Computed values

HSE06 hybrid DFT run on Co2IrTi3 (space group No. 164) finished: density of states within about 0.4 eV of the Fermi energy = 0.379 states/eV per atom, electron spin polarization in an energy window around EF = 59.74 %, maximum spin magnetic moment on a single atom = 1.819 Bohr magnetons
HSE06 hybrid DFT run on VZn2CdGa3 (space group C2/m) finished: density of states within about 0.4 eV of the Fermi energy = 0.259 states/eV per atom, G_Hill = 53.40 GPa, VRH Young's modulus = 134.5 GPa, frequency of the highest optical mode at Γ in the computed cell = 270.4 1/cm, Poisson's ratio (Hill) = 0.260, longitudinal wave speed cL in a polycrystal = 4.823 km/s
HSEsol run on (110)-oriented Al4Pd5Mg surface (space group No. 123), 4.3 Å thick finished: work function Φ = 4.64 eV
PET-MAD-S 1.6 (machine-learned potential) run on ZnAu2Pd9 (space group No. 123), Ag_Pd (site 2 of 4), site fraction 1/36 finished: energy of substitution = -0.14 eV
LDA (VWN) run on Ir2Ni (space group Immm), (001) surface, 11.7 Å film finished: density of states within about 0.2 eV of the Fermi energy = 1.499 states/eV per atom
SCAN+rVV10 run on (100)-oriented MgCs2Br4 surface (space group No. 139), 13.4 Å thick finished: E_vac − E_CBM = 1.83 eV
r2SCAN meta-GGA run on NaLiO2 (space group P63/mmc), (11-20) surface, 6.6 Å film finished: calculated smallest direct gap = 2.427 eV
DFT (PBEsol) run on Ti2GaSi3 (space group Amm2), (010) surface, 5.3 Å film finished: calculated bandgap energy = 0.00 eV
DFT (PBEsol) run on (0001)-oriented Pd3Hf surface (space group No. 166), 11.5 Å thick finished: work function Φ = 5.01 eV
HSE06 hybrid DFT run on Cu2MgSiS3Se (space group No. 8), Br_S (site 2 of 2), site fraction 1/12 finished: calculated width of the largest electronic gap close to EF = 1.163 eV, calculated energy gap between occupied and unoccupied states = 1.163 eV, total spin magnetic moment of the cell = 1 Bohr magnetons, maximum spin magnetic moment on a single atom = 0.265 Bohr magnetons
OFR2 run on PdPtSe4 (space group No. 12) finished: density of states within about 0.2 eV of the Fermi energy = 0.323 states/eV per atom
MS-B86bl run on Rh3Si (space group No. 140), Al_Si, site fraction 1/8 finished: density of states within about 0.4 eV of the Fermi energy = 0.805 states/eV per atom
r2SCAN+rVV10 run on FeRbS2O8 (space group No. 147), Fe_i^{×}, supercell size: 36 atoms (remark: not the ground state; doubtful: the run may have ended in a false, metastable or unconverged electronic or spin state) finished: maximum spin magnetic moment on a single atom = 3.772 Bohr magnetons
PET-OMat-S (machine-learned potential) run on NiSrH6 (space group No. 166), V_H^{×}, vs. pure elements, 32 atoms/cell finished: E_f = 0.62 eV
SOGGA run on Ruddlesden-Popper ZrBa2O4, Ta_Ba, site fraction 1/10 (remark: doubtful: the moment doesn't fit the electron count, so bands are partly filled on this k-mesh) finished: total spin magnetic moment of the cell = 2.78 Bohr magnetons, maximum spin magnetic moment on a single atom = 0.157 Bohr magnetons
DFT (PBEsol) run on La3Ba, slab model of the (11-20) surface, roughly 11 Å in thickness, outermost Ba sites occupied by Ca finished: density of states within about 0.2 eV of the Fermi energy = 1.702 states/eV per atom
HISS run on strontium tellurate, slab model of the (100) surface, film thickness ~8 Å finished: calculated bandgap energy = 3.79 eV
r2SCAN meta-GGA run on (110)-oriented Au5ScY4 surface (space group No. 123), 9.9 Å thick finished: specific surface energy = 1.09 J/m2
OFR2 run on (001)-oriented Zn4Ag surface (space group No. 71), 6.8 Å thick finished: work function Φ = 4.23 eV
EV93 run on zinc telluride (space group No. 181) finished: calculated width of the largest electronic gap close to EF = 0.892 eV, calculated energy gap between occupied and unoccupied states = 0.892 eV [observed: ZnTe (phase not stated): band gap = 2.26 eV (300 K, direct; zincblende and wurtzite not distinguished)]
vdW-DF3-opt2 run on indium orthoniobate (space group No. 13) finished: calculated width of the largest electronic gap close to EF = 3.188 eV, calculated energy gap between occupied and unoccupied states = 3.188 eV
HSE06 hybrid DFT run on (100)-oriented ScGeTe surface (space group No. 129), 5.7 Å thick finished: work function Φ = 4.42 eV
HSE06 hybrid DFT run on SrTi4O8 (space group R-3m) finished: density of states within about 0.4 eV of the Fermi energy = 0.284 states/eV per atom
DFT (PBEsol) run on (001)-oriented CuBaSe2 surface (space group No. 129), 9.4 Å thick finished: work function Φ = 4.86 eV
DFT (PBEsol) run on (10-11)-oriented Ni2Co2Fe surface (space group No. 166), 6.4 Å thick finished: work function Φ = 4.74 eV
r2SCAN meta-GGA run on NiIrCa2O6 (space group No. 12), Pt_Ir, site fraction 1/4 (remark: doubtful) finished: total spin magnetic moment of the cell = 15.07 Bohr magnetons
HISS run on Zn4HgS2Te3 (space group No. 160), V_S^{×} (site 2 of 2), supercell size: 40 atoms finished: calculated width of the largest electronic gap close to EF = 0.948 eV, calculated energy gap between occupied and unoccupied states = 0.948 eV
PET-OMat-S (machine-learned potential) run on Al8Ru (space group No. 139) finished: average volume per atom = 15.6 A^3/atom
MACE-MPA-0 (machine-learned potential) run on Sr2La4Sn3O2 (space group I4/mmm), (101) surface, 14.5 Å film finished: specific surface energy = 0.68 J/m2
r2SCAN meta-GGA run on (101)-oriented RuV8 surface (space group No. 139), 5.6 Å thick finished: work function Φ = 3.83 eV
DFT (PBEsol) run on Ag2Cu2In (space group R-3m), (10-11) surface, 10.0 Å film finished: specific surface energy = 0.63 J/m2
DFT (PBEsol) run on ZnHg2Se3 (space group No. 156), V_Hg^{×} (site 1 of 2), supercell size: 24 atoms (remark: doubtful: the moment doesn't fit the electron count, so bands are partly filled on this k-mesh) finished: total spin magnetic moment of the cell = 0.733 Bohr magnetons, maximum spin magnetic moment on a single atom = 0.087 Bohr magnetons